Simulation summary

- MgCdZn$_{2}$O$_{4}$ in P1, neutral native Zn interstitial, pure-element reservoirs, 32-atom supercell: GGA-PBEsol formation energy 2.53 eV
- Cu$_{6}$SeS$_{5}$ in P3m1, neutral S vacancy (site 2 of 5), pure-element reservoirs, 36-atom supercell: GGA-PBEsol formation energy 1.77 eV
- HfZrCN in P3m1, neutral Zr vacancy, 36-atom cell, from the pure elements: GGA-PBEsol formation energy 6.55 eV
- SnWO$_{4}$ in I4$_{1}$md, neutral Sn vacancy, pure-element reservoirs, 24-atom supercell: LAK (remark: doubtful: it includes the strain energy of another functional's geometry) formation energy -0.99 eV
- Li5TiP3 in P-1, neutral Ti vacancy, 36-atom cell, from the pure elements: PET-OMat-S+D3(BJ) (machine-learned potential) formation energy 6.21 eV
- SiC in I-4m2, neutral Si-on-C antisite, under -1.2% of biaxial strain in the (001) plane, 32-atom cell, Si-rich: MACE-MPA-0 (machine-learned potential) formation energy 3.89 eV
- fcc La in Fm-3m, neutral O interstitial, 36-atom cell, from the pure elements: WC (remark: doubtful: it includes the strain energy of another functional's geometry) formation energy -5.57 eV
- LiRh2Si2 in P4/mbm, neutral Li-on-Si antisite, 30-atom cell, from the pure elements: DFT-LDA (remark: doubtful: it includes the strain energy of another functional's geometry) formation energy 0.06 eV
- Li2AgIn2 in R3m, neutral Li vacancy (8-fold site), 35-atom cell, from the pure elements: PET-OMAD-S (machine-learned potential) formation energy 0.57 eV
- CdSnSeTe in R3m, neutral Se interstitial, 28-atom cell, from the pure elements: SCAN (remark: doubtful: it includes the strain energy of another functional's geometry) formation energy 0.45 eV
- HfTi in Cm, neutral Ti vacancy (site 3 of 3), 36-atom cell, Hf-rich: PET-MAD-S 1.6 (machine-learned potential) formation energy 1.97 eV
- Pb$_{6}$SiO$_{8}$ in P6$_{3}$mc, neutral interstitial Cu atom, pure-element reservoirs, 30-atom supercell: r²SCAN (remark: doubtful: it includes the strain energy of another functional's geometry) formation energy 1.67 eV
- corundum-type Rh$_{2}$O$_{3}$, neutral O vacancy, 40-atom supercell, Rh-rich conditions: WC (remark: doubtful: it includes the strain energy of another functional's geometry) formation energy 1.84 eV
- α-AlF3 in R-3c, neutral Al vacancy, 32-atom cell, Al-rich: PBEsol+D3(BJ) (remark: doubtful: it includes the strain energy of another functional's geometry) formation energy 17.59 eV
- MgSi2 in R-3m, neutral Mg vacancy, 48-atom cell, Mg-rich: MACE-MPA-0 (machine-learned potential) formation energy 0.66 eV
- B$_{6}$P in R$\bar{3}$m, neutral B vacancy (next to 6 B), 28-atom supercell, P-rich conditions: GGA-PBEsol formation energy 4.61 eV
- Ge3Si in P-1, neutral Ge vacancy (next to 3 Ge and 1 Si), 32-atom cell, Si-rich: rev-vdW-DF2 (remark: doubtful: it includes the strain energy of another functional's geometry) formation energy 2.26 eV
- Hf$_{4}$TiC$_{2}$N$_{3}$ in Cm, neutral Ti on the Hf site (site 1 of 4), pure-element reservoirs, 30-atom supercell: SevenNet-0 (machine-learned potential) formation energy 0.32 eV
- PtCuAl2 in P4/mmm, neutral Pt-on-Cu antisite, 32-atom cell, from the pure elements: PET-OMAD-S (machine-learned potential) formation energy -1.40 eV
- Al$_{4}$PAs$_{2}$Sb in P$\bar{4}$2m, neutral As on the P site, pure-element reservoirs, 64-atom supercell: PET-MAD-S 1.6+D3(BJ) (machine-learned potential) formation energy 0.12 eV
- SiAl$_{2}$ in P$\bar{3}$m1, neutral Si vacancy, 27-atom supercell, Al-rich conditions: GGA-PBE formation energy 0.02 eV
- rutile SnO$_{2}$ in P4$_{2}$/mnm, neutral interstitial H atom, 24-atom supercell, O-rich conditions: GGA-PBE (remark: doubtful: it includes the strain energy of another functional's geometry) formation energy 0.78 eV
- WTiC2 in R-3m, neutral W-on-Ti antisite, 28-atom cell, from the pure elements: LAK (remark: doubtful: it includes the strain energy of another functional's geometry) formation energy 3.02 eV
- HfSeTe, neutral Te vacancy in a sheet, pure-element reservoirs, 48-atom supercell: r²SCAN (remark: doubtful: it includes the strain energy of another functional's geometry) formation energy 2.47 eV